Simulation summary

formula, space group, method, bulk modulus K [GPa]
ScZr3Sb2, I4mm, r2SCAN, 98